{"formula": "ZnMgO2", "sg": "#123", "xc": "PBEsol", "cell volume per atom [Å3/atom]": 9.8}
{"formula": "Al3In2As5", "sg": "#5", "xc": "PBEsol", "electron effective mass [m₀]": 0.07}
{"formula": "Si6Sn3Ge2C", "sg": "#143", "xc": "PBEsol", "cell volume per atom [Å3/atom]": 21.4}
{"formula": "ZrTa4C5", "sg": "C2/m", "case": "Ti substituting for Ta (site 2 of 2), 1 in 12", "xc": "optB86b-vdW", "average DOS within approximately ±0.4 eV of the Fermi level [states/eV per atom]": 0.294}
{"formula": "Bi2AlGa", "sg": "#1", "xc": "r2SCAN", "computed E_LUMO − E_HOMO [eV]": 0.000}
{"formula": "lanarkite-type MoPb2O5", "xc": "PBEsol", "remark": "doubtful", "electron effective mass [m₀]": 1.06}
{"formula": "Sn2SiGeO8", "sg": "#47", "xc": "LDA", "directional harmonic mean hole mass ⟨1/m_h*⟩⁻¹ [m₀]": 1.667}
{"formula": "ReSTe", "sg": "#216", "xc": "PBEsol", "ΔE_f [eV per atom]": -0.42}
{"formula": "NiCoGeSi", "sg": "#4", "case": "(100)-oriented surface, 4.6 Å film", "xc": "PBE", "average DOS within approximately ±0.2 eV of the Fermi level [states/eV per atom]": 0.637}
{"formula": "TaTiSi4", "sg": "#22", "case": "vanadium substituting for Ti, 1 in 6", "xc": "r2SCAN", "substitution energy [eV]": 0.67}
{"formula": "ZrTiN2", "sg": "#123", "xc": "optB86b-vdW", "average DOS within approximately ±0.2 eV of the Fermi level [states/eV per atom]": 0.424, "mean Fermi velocity ⟨v_F⟩ [10⁵ m/s]": 7.171}
{"formula": "Al2Pd2La", "sg": "#129", "case": "(100)-oriented surface, 6.6 Å film", "xc": "PBEsol", "surface energy σ [J/m2]": 1.32}
{"formula": "Cd3Sc", "sg": "#194", "case": "(0001)-oriented surface, 4.8 Å film", "xc": "r2SCAN", "average DOS within approximately ±0.2 eV of the Fermi level [states/eV per atom]": 1.107}
{"formula": "Mg4GeSiO8", "sg": "P3m1", "case": "Ag substituting for Mg (site 2 of 2), 25% Ag", "xc": "PBE+D3", "net spin magnetization integrated over the cell [Bohr magnetons]": 1, "max. atomic spin moment m_s [Bohr magnetons]": 0.425}
{"formula": "W2S3Se", "sg": "#156", "case": "neutral antisite S on the Se sublattice (site 1 of 2), 36-atom cell", "xc": "PBE+D3(BJ)", "average displacement of first-nearest-neighbor atoms away from the defect site [Å]": -0.030, "largest displacement magnitude among host-lattice atoms [Å]": 0.031}
{"formula": "ZnCdO2", "sg": "#156", "xc": "PET-MAD-S 1.6+D3(BJ) (machine-learned potential)", "cell volume per atom [Å3/atom]": 13.7}